Q: What does hybrid DFT (HSE06) give for Na2BaSrB2O6 (Cm) (-2% biaxial strain in the (100) plane)?
A: The distance from Ba to its farthest first-shell neighbor is 3.363 angstrom and the strain perpendicular to the (100) plane is 1.334 %.

Task: estimate the DFT (r2SCAN) result for TiNbPd8 (P4/m, No. 83) (pressure: 6 GPa).
Answer: lattice parameter a 6.199 angstrom, cell parameter along the c axis 3.814 angstrom, mass density 11.24 g/cc, avg. NN distance rNN 2.722 angstrom, shortest Ti–neighbor distance in the first coordination shell 2.714 angstrom and distance from Ti to its farthest first-shell neighbor 2.777 angstrom

Task: estimate the SevenNet-l3i5 (machine-learned potential) result for MnRu3Al2 (P4/mmm, No. 123) (remark: not the ground state).
Answer: bulk modulus K 218 GPa

Q: What does HSE12+SOC give for C4H12Br6O4Ta2 (P-1, No. 2) (pressure: 1.5 GPa)?
A: The average electron effective mass is 5.05 m_0.

Task: estimate the r2SCAN-L result for BaRu2SbP (I4mm, No. 107).
Answer: formation enthalpy -0.74 eV atom⁻¹

Task: estimate the hybrid DFT (HSE06) result for HfFe3PtNi (Pmm2, No. 25) (pressure: 2.5 GPa).
Answer: computed band gap 0.00 eV

Task: estimate the hybrid DFT (HSE06) result for Ti2CrN3 (I4/mmm, No. 139) (-1.5% (001) biaxial strain).
Answer: total magnetic moment per atom 0.28 μB per atom

Q: What does DFT (PBEsol) give for V4Mo3Ru (P4/mmm)?
A: The reflectivity R(λ = 589 nm) is 63.36 %, the optical constant n at 589 nm is 3.820, the k at 589 nm is 4.298, the optical constant n at 193 nm is 0.761 and the k at 193 nm is 2.865.

Task: estimate the DFT (r2SCAN) result for Hf3ZrCu4 (P4/mmm, No. 123) (remark: doubtful).
Answer: max. atomic spin moment ms 0.547 μB

Q: What does SevenNet-l3i5+D3(BJ) (machine-learned potential) give for TeP2O6F2 (P-3, No. 147)?
A: The bulk modulus K is 23 GPa.

Q: What does hybrid DFT (HSE06) give for CuHg2AlTe4 (Pmn2_1, No. 31) (-3% uniaxial deformation along [100], cell otherwise fixed)?
A: The computed direct band gap is 0.957 eV and the 50th-percentile optical transition energy is 4.327 eV.

Task: estimate the DFT (r2SCAN) result for Na2CuAsO4 (P1, No. 1).
Answer: average electron effective mass 0.51 m_0